the elementary step Ir(CH2CHCH2)(CO)3* + O* → Ir(CH2CHCH)(CO)3* + OH* on Ir(100) was studied in r2SCAN+rVV10//rev-vdW-DF2 (remark: the same calculation in rev-vdW-DF2 missed its lab check), where its activation energy E_a (reference: reactants adsorbed separately) equals 1.36 eV.
Within HSE06 hybrid DFT, Be incorporated on the Ga sublattice next to F in an interstitial position in gallium(III) nitride (GaN) (charge -1, spin 1/2, about Cs symmetry, nucleus: Ga with 4 N at 1.92 to 1.96 Å, 1.92 Å from the atom with the most spin, mean of 2 alike) (remark: the isotropic part lacks core polarization) is found to have a ⁶⁹Ga principal hyperfine coupling constant (smallest in magnitude) of -49.0 MHz, a ⁶⁹Ga A-tensor eigenvalue of intermediate magnitude of -51.4 MHz and a gallium-69 hyperfine parameter along the principal axis of strongest coupling of -52.5 MHz.
Within HSE06 hybrid DFT, C incorporated on the O sublattice next to F incorporated on the O sublattice in alpha-aluminium oxide (charge 0, spin 1/2, about C1 symmetry, nucleus: Al with 4 O at 1.82 to 2.08 Å and 1 C at 1.97 Å, 1.97 Å from the atom with the most spin) is found to have a ²⁷Al nuclear quadrupole coupling constant (NQCC) of -11.7 MHz, an asymmetry parameter of the electric-field-gradient (EFG) tensor of 0.54, a Voronoi spin population of the atom of 0.041 electrons, a s contribution to the site's PAW-sphere spin magnetisation of 0.008 electrons, a local p-channel spin population (PAW-sphere projection) of 0.015 electrons and a d contribution to the site's PAW-sphere spin magnetisation of 0.009 electrons.
Within r2SCAN+rVV10, the reaction O-Zr(OtBu)3* + H2O → O-Zr(OH)(OtBu)2* + tBuOH (co-reactant's ligand exchange; following O-H* + Zr(OtBu)4 → O-Zr(OtBu)3* + tBuOH; the grafted Zr is bonded to two O of the surface) on monoclinic ZrO2(-111) bearing 4.5 bridging OH per nm² (hydroxylated) (1.33 nm² cell) (remark: charges from the smooth valence density) is found to have a net charge on the reacting H atom from Bader analysis of the transition state of 0.65 e.
Si incorporated on the Hf sublattice next to Li in an interstitial position in baddeleyite-type hafnium dioxide (in its lowest form at each charge) was studied in DD-r2SCAN (remark: not checked against measurements), where its min eig(P_ij), elastic dipole tensor, q = -1, E_F − E_VBM = 0 (positive for expansion) equals 7.7 eV, its middle eigenvalue of the elastic dipole tensor, charge state -1, E_F at the valence band maximum (positive for lattice expansion) equals 10.5 eV and its largest principal value of the elastic dipole tensor in charge state -1 with the Fermi level at the VBM (positive for lattice expansion) equals 23.2 eV.
gaseous BMeCl2 (name: dichloro(methyl)borane) was studied in binary-encounter-Bethe (BEB) theory on G0W0 levels//ωB97X-D3(BJ) (remark: not checked against measurements), where its Maxwellian-averaged ionization rate coefficient at an electron temperature of 2 eV equals 1.6e-16 m³/s, its Maxwellian-averaged ionization rate coefficient at an electron temperature of 3 eV equals 1.7e-15 m³/s, its Maxwellian-averaged ionization rate coefficient at an electron temperature of 5 eV equals 1.3e-14 m³/s and its Maxwellian-averaged ionization rate coefficient at an electron temperature of 10 eV equals 7.7e-14 m³/s.
Within RPBE//rev-vdW-DF2, the reaction Ru(Me-amd)2(CO)2* → Ru(Me-amd)2(CO)* + CO* on Ru(0001) precovered with 4.4 C2H5 per nm² (1.59 nm² cell, Me-amd: N,N'-dimethylacetamidinate) (remark: the barrier may be too high, as the path starts above the reactants' lowest state; the layer rearranges into a higher form than its reference, and a lower one may exist; the search may have missed a lower arrangement of the layer; the clean surface was searched harder than the layer; it binds differently on the clean surface) is found to have an E_TS(covered) − E_TS(clean), both relative to the gas phase of 3.59 eV.
P in an interstitial position in rhombohedral lanthanum aluminum oxide was studied in r2SCAN meta-GGA, where its nearest-neighbour P–O distance, charge state +5 equals 1.51 angstrom, its nearest-neighbour P–O distance, charge state +3 equals 1.58 angstrom, its nearest-neighbour P–O distance, charge state +1 equals 1.77 angstrom and its nearest-neighbour P–O distance, charge state -1 equals 1.64 angstrom.
Within r2SCAN meta-GGA, an H atom (neighbours Zn at 1.91 Å (which has 4 O), In at 2.01 Å (6 O), Zn at 2.06 Å (4 O); nearest O at 2.59 and 2.62 Å) at interstitial H (charge -1; as H on metal; nearest metals Zn at 1.9 Å, In at 2.0 Å, Zn at 2.1 Å, Zn at 2.8 Å and In at 3.3 Å) in amorphous In-Zn oxide (In:Zn = 2:1) (remark: such values missed their lab check, which had only other elements; a learned potential made the glass; usually not the lowest form at this charge) is found to have a ²H NMR quadrupolar coupling parameter C_Q of 0.019 MHz and an EFG tensor asymmetry of 0.65.
An In atom (bonded to 5 O; to 6 O without the defect; 2.37 Å from the defect) at an O vacancy (charge +2; the missing O was bonded to 4 In; nearest metals In at 2.2 Å, In at 2.4 Å, In at 2.7 Å, In at 2.8 Å and In at 3.5 Å) in a-In–Ga–Zn–O with cation ratio In:Ga:Zn = 10:1:1 was studied in LAK on r2SCAN geometries (remark: such values missed their lab check, which had only other elements; a learned potential made the glass; the sign means little, as η is near 1), where its ¹¹⁵In C_Q equals 162 MHz.
the reactant complex of the gas-phase protolysis MoF5 + (CH3)3CNH2 → Mo((CH3)3CNH)F4 + HF (doublet) was studied in PBE0-D3(BJ)//ωB97X-D3(BJ) (remark: not checked against measurements), where its ΔH(298 K) relative to separated reactants equals -148.6 kJ/mol.
a Ge dangling bond (Ge_3≡Ge•) with added Cl near the GeO2/Ge(001) interface (0.8 Å into the Ge from interface 1) was studied in HISS (remark: one site in one model; the site was built around H, so may be tight; a lower structure may be missing; not checked against measurements), where its passivation energy relative to Cl2 molecules (negative if exothermic) with the Fermi level at Ge midgap equals -1.48 eV and its ΔE_pass (from HCl, 1/2 H2 released, E_F at Ge midgap, negative if exothermic) equals -0.46 eV.
Within CCSD(T)//ωB97X-D3(BJ), the gas-phase reaction between SiCl(CH3)3 and SiF2 yielding the insertion product CH3Si(CH3)2SiClF2 (remark: the same calculation in ωB97M-V missed its lab check on activation energies) is found to have an enthalpy of the singlet transition state relative to the separated reactants at 298 K of 73.7 kJ/mol.
Within r2SCAN+rVV10, a freestanding Hf0.5Zr0.5O2 membrane with (100) faces and 6 cation layers, derived from the polar oIII polymorph (Pca2_1) (polar axis c, Hf and Zr in alternate planes, at +3% biaxial strain, bare) (remark: not checked against measurements; it may have no barrier to the lower form; only metastable) is found to have a relative energy (vs. this slab's lowest-energy structure found) of 130 meV per cation and a vacuum level difference between the polar faces (positive minus negative) of -0.43 eV.
An O atom (of a hydroxyl; neighbours Ga at 1.90 Å (which has 4 O), Ga at 1.90 Å (4 O); H at 0.969 Å; 0.97 Å from the defect) at interstitial H (charge +1; as a hydroxyl; nearest metals Ga at 2.5 Å, Ga at 2.5 Å, Ga at 2.8 Å, Zn at 3.1 Å and Zn at 3.3 Å) in amorphous Ga-Zn oxide (Ga:Zn = 5:1) was studied in r2SCAN with a full core hole (remark: such values missed their lab check; a learned potential made the glass), where its change in oxygen K-edge X-ray absorption onset energy from that of the same atom without the defect equals 2.53 eV and its shift in the center of gravity of the O K-edge absorption relative to the same atom without the defect equals 1.35 eV.
An Au substitutional next to Fe in an interstitial position in silicon (Si) (charge -1, spin 2, about Cs symmetry, nucleus: Si with 4 Si at 2.34 to 2.41 Å and 1 Fe at 2.57 Å, 2.57 Å from the atom with the most spin) was studied in HSE06 hybrid DFT (remark: the ground state is unsure; the isotropic part lacks core polarization), where its ²⁹Si A-tensor principal component of least magnitude equals -5.40 MHz, its intermediate-magnitude principal value of the ²⁹Si hyperfine tensor equals -6.44 MHz and its silicon-29 hyperfine interaction along the principal axis of strongest coupling equals -7.35 MHz.
Ga on Si's site near the interface of Si3N4 on the polar faces of GaN (4.0 Å into the amorphous Si3N4 from interface 1, the Ga face, (0001), of GaN against Si3N4, at a site bonded to 4 N) was studied in HISS (remark: one site in one model; shallow levels aren't counted; its rebonding leaves an atom further out short of a bond), where its most stable defect charge state with the Fermi energy at the valence-band maximum of GaN equals 1 e and its stable charge state for the Fermi level at the GaN conduction band minimum equals -1 e.
a SnS2-supported HfSSe layer (Se-Hf-S bottom to top) in AbC CbA registry (sites lettered from the bottom, anions in capitals, strained to a common lattice) was studied in rev-vdW-DF2 (remark: not checked against measurements; sensitive to the choice of valence shells), where its stacking energy ΔE_stack relative to the AbC AcB registry equals 68.17 meV per unit cell and its interlayer distance between facing atomic planes equals 3.646 angstrom.
Within r2SCAN with a full core hole, an O atom (neighbours In at 2.10 Å (which has 5 O), In at 2.11 Å (6 O), In at 2.14 Å (5 O), In at 2.34 Å (6 O); 2.11 Å from the defect) at an O vacancy (charge +2; the missing O was bonded to 4 In; nearest metals In at 2.1 Å, In at 2.4 Å, In at 2.6 Å, In at 3.1 Å and In at 3.1 Å) in a-In-Zn-O (cation ratio In:Zn = 5:1) (1 eV broadening, energy scale calibrated to ZnO's measured peak) (remark: such values missed their lab check; a learned potential made the glass) is found to have a photon energy at which the O K-edge absorption cross section first reaches 0.25 Mb of 531.79 eV, a spectral centroid E_c of the oxygen K-edge absorption in the range 528 to 548 eV of 538.48 eV, a photon energy of the 1st of 3 absorption maxima at the oxygen K edge of 533.6 eV, an E_peak (O K-edge XAS, 2nd of 3 peaks) of 539.5 eV and an O K-edge photoabsorption peak location (no. 3 of 3) of 542.8 eV.
Within r2SCAN meta-GGA, wurtzite-type AlN substituted with magnesium on 12.5% of the cation sites and compensating nitrogen vacancies on 4.17% of the nitrogen sites (stress-free, one quasi-random Al42Mg6N46 cell, lowest unconstrained path found for polarization reversal in 48 formula units) (remark: not checked against measurements) is found to have a switching barrier E_b of 69.6 meV per formula unit.
Within HSE06 hybrid DFT, an O vacancy near the interface of ZrO2/SiO2 on Si(001) (0.4 Å into the amorphous SiO2 from interface 3, the second interface of SiO2 with ZrO2, at a site bonded to 1 Si + 2 Zr, Fermi level at the VBM of Si, against O2 molecules) (remark: one site in one model; not checked against measurements) is found to have a defect formation energy in charge state +2 of 5.67 eV and a defect formation energy in charge state 0 of 5.46 eV.
an O vacancy near the SiO2 interface on the polar faces of 4H-SiC (model 3) (0.8 Å into the amorphous SiO2 from interface 1, the Si face, (0001), of 4H-SiC against SiO2) was studied in HSE06 hybrid DFT (remark: one site in one model; a metastable level; this method missed its lab check), where its +2/+1 trap level above the valence band edge of 4H-SiC equals 0.64 eV.
Within PBEsol ΔSCF on r2SCAN+rVV10 geometries, a Cl atom (bonded to Mo) of intact adsorbed MoOCl4 on clean (100) surface of TiN (coverage 0.86 per nm²) (remark: its lab check passed, but had no case like this; partly dissociated, with a bond stretched by over 18%; may be in another magnetic state; a charge-transfer final state, so the main line may lie higher) is found to have a Cl 2p3/2 core-level binding energy relative to E_F (calibrated against one experimental peak) of 197.37 eV.
An In atom (bonded to 5 O; 3.99 Å from the defect) at an O vacancy (charge +2; the missing O was bonded to 2 In and 2 Zn; nearest metals Zn at 1.8 Å, In at 2.6 Å, Zn at 2.6 Å, In at 2.7 Å and In at 3.4 Å) in a-In–Ga–Zn–O with cation ratio In:Ga:Zn = 2:1:3 was studied in LAK on r2SCAN geometries (remark: such values missed their lab check, which had only other elements; a learned potential made the glass; includes a lasting rearrangement of the glass), where its ¹¹⁵In C_Q equals 181 MHz.
Within PBE0-D3(BJ) on r2SCAN+rVV10 geometries, the reaction La-O + NH3 → La-NH2 + H-O of one molecule with one La-O bond in amorphous La2Hf2O7 network (at one 2.57 Å bond picked as typical, with the attacked La bonded to 6 O, and the leaving O to 4 La at angles of 97°, 98° and 146° to the bond) (remark: barely checked against measurements; a learned potential made the glass; other bonds change too; probably about 0.2 eV too low, to judge by coupled cluster on molecules; the search is unsure in glasses with a metal; the attacked bond doesn't fully break; a higher saddle may lie on the way) is found to have an E_TS (vs. free gas + empty glass) of 1.60 eV.
Cd incorporated on the Al sublattice in zinc-blende aluminium phosphide was studied in HSE06 hybrid DFT, where its nearest-neighbour Cd–P distance, charge state 0 equals 2.47 angstrom, its Cd off-site displacement, q = 0 equals 0.07 angstrom, its nearest-neighbour Cd–P distance, charge state -1 equals 2.49 angstrom and its Cd off-site displacement, q = -1 equals 0.04 angstrom.
Within PBEsol ΔSCF on r2SCAN+rVV10 geometries, a C atom (in C5H15N2O3Sn; bonded to 3 H and O) of the adsorbed product of the step O-SnMe(NMe2)2* + O3 → O-Sn(NMe2)2(OOOMe)* (earlier: SnMe(NMe2)3 binds at O-H and loses NMe2 as HNMe2) on α-cristobalite SiO2(101) slab with single (Q3) silanols at a coverage of 4.9 nm⁻² (coverage 0.61 per nm²) (remark: its lab check passed, but had no case like this; the product may have lower forms) is found to have an E_B(C 1s) (adsorbate-free surface E_vac = 0, calibrated to one experimental line) of 291.85 eV.
N adatom on Pt(111) was studied in r2SCAN+rVV10//rev-vdW-DF2 (remark: the same calculation in rev-vdW-DF2 missed its lab check), where its E_form using NH3 gas and H2 gas as references equals 0.96 eV.
Within r2SCAN+rVV10, a gain peak (mostly the symmetric C-H stretch of CH3 bonded to Zn) in the infrared difference spectrum (after less before, reacting groups only, field normal to the surface, 20 cm-1 line width) of the step Zn(CH3)2(g) + H* → ZnCH3* + CH4(g) (at a surface P atom; with one H on each dimer) on In0.5Ga0.5P(001)-(2×2) surface covered by H (1.3 nm² cell) (remark: not checked against measurements; the product may have lower forms) is found to have an increase in infrared intensity per cell (equivalent single line of the same height) of 8.9 km/mol.
the gas-phase oxidative addition RhCp(CO) + H2S → RhHCp(SH)(CO) was studied in transition-state theory with Eckart tunneling on PBE0-D3(BJ)//ωB97X-D3(BJ) (remark: the same calculation in ωB97M-V missed its lab check on rates; in ωB97M-V at 300 °C it's limited by collisions, so only an upper bound; overstated, as the saddle lies below the reactants; may be far slower at low pressure), where its log₁₀ of the second-order rate constant (cm³ molecule⁻¹ s⁻¹) in the infinite-pressure limit at 100 °C equals -9.4, its log₁₀ of the second-order rate constant (cm³ molecule⁻¹ s⁻¹) in the infinite-pressure limit at 200 °C equals -9.3, its log₁₀ of the second-order rate constant (cm³ molecule⁻¹ s⁻¹) in the infinite-pressure limit at 300 °C equals -9.3 and its log₁₀ of the second-order rate constant (cm³ molecule⁻¹ s⁻¹) in the infinite-pressure limit at 400 °C equals -9.3.
the first intermediate of aqueous Si-N bond cleavage by H2O, assisted by H3PO4, in Si(OH)3-NHSiF3 (silicon nitride cluster model) (3 further explicit waters, etchant at 1 mol/L, associative path; at this point: adduct) was studied in ωB97M-V/SMD//B3LYP-D4, where its Si–N(leaving group) Wiberg bond index equals 0.39, its IAO atomic charge at the Si centre equals 1.86 e and its IAO atomic charge on the departing N atom equals -1.00 e.
Reacted HBr (split into Br (on In) and H (on As)) on clean (110) surface of In0.5Ga0.5As (coverage 0.69 per nm²) was studied in r2SCAN on r2SCAN+rVV10 geometries (remark: the alloy is an ordered stand-in; other products may be lower), where its ΔE_vac (adsorbate-covered minus adsorbate-free surface) equals 0.34 eV.